Calculated properties

| formula | space group | method | highest zone-centre vibration of the computed cell [cm⁻¹] |
|---|---|---|---|
| GaOCl | Pmmn | MACE-MPA-0+D3(BJ) (machine-learned potential) | 652.9 |